First-principles data

Task: estimate the DD-PBE0 on HSE06 geometries result for a N–As defect pair (NO–AsSi) in alpha-quartz SiO₂ (P3₂21, No. 154) (defect charge -1, electron spin 1/2, point symmetry ~C1) (remark: this charge is never the stable one).
Answer: net spin on all the As atoms 0.39 electrons, net spin on all the N atoms 0.09 electrons, net spin on all the O atoms 0.51 electrons and net spin on all the Si atoms 0.01 electrons

Task: estimate the PBEsol on HSE06 geometries result for As on Hf's site in monoclinic HfO2 (P21/c) (charge -2, spin 1/2, about C1 symmetry) (remark: this charge is never the stable one).
Answer: net spin on all the As atoms 0.54 electrons, net spin on all the Hf atoms 0.11 electrons and net spin on all the O atoms 0.35 electrons

Task: estimate the HSE06 result for a vacancy of Ga in zinc-blende GaAs (F-43m) (charge -2, spin 1/2, about C3v symmetry) (remark: sensitive to the k-mesh).
Answer: net spin on all the As atoms 0.87 electrons and net spin on all the Ga atoms 0.13 electrons

Task: estimate the PBEsol on HSE06 geometries result for a substitutional As impurity (AsC) in cubic diamond (C) (defect charge 0, electron spin 1/2, point symmetry close to C_3v) (remark: the cell is far too small for this state).
Answer: net spin on all the As atoms 0.06 electrons and net spin on all the C atoms 0.94 electrons

Task: estimate the PBEsol on HSE06 geometries result for As on Si's site next to Pt on Si's site in diamond cubic Si (Fd-3m) (charge -1, spin 1, about C3v symmetry) (remark: the ground state is unsure; sensitive to the k-mesh).
Answer: net spin on all the As atoms 0.03 electrons, net spin on all the Pt atoms 0.25 electrons and net spin on all the Si atoms 1.72 electrons

Task: estimate the HSE06 result for O-site As (AsO) in monoclinic Ga₂O₃ (net charge 0, electron spin 1/2, host O site with 3 bonds to Ga averaging 1.91 Å, symmetry close to Cs) (remark: this charge is never the stable one).
Answer: net spin on all the As atoms 0.60 electrons, net spin on all the Ga atoms 0.10 electrons and net spin on all the O atoms 0.29 electrons

Q: What does DD-PBE0 on HSE06 geometries give for a vacancy–As defect pair (VSi–AsSi) in 4H-SiC (P6₃mc, No. 186) (4H, charge state -1, S = 1, kk configuration on the Si sublattice, approx. C1 symmetry)?
A: The net spin on all the As atoms is 0.00 electrons, the net spin on all the C atoms is 1.88 electrons and the net spin on all the Si atoms is 0.12 electrons.

Q: What does DD-PBE0 on HSE06 geometries give for Zn-site As (AsZn) in wurtzite ZnO (P6₃mc, No. 186) (defect charge +2, electron spin 1/2, point symmetry close to C_3v) (remark: this charge is never the stable one)?
A: The net spin on all the As atoms is 0.21 electrons, the net spin on all the O atoms is 0.70 electrons and the net spin on all the Zn atoms is 0.08 electrons.

Task: estimate the HSE06 result for N-site As (AsN) in β-Si₃N₄ (P6₃/m, No. 176) (-3 charge state, spin-1/2, at the N site with 3 Si neighbors at an average distance of 1.74 Å, near-C1 symmetry) (remark: this charge is never the stable one).
Answer: net spin on all the As atoms 0.24 electrons, net spin on all the N atoms 0.26 electrons and net spin on all the Si atoms 0.49 electrons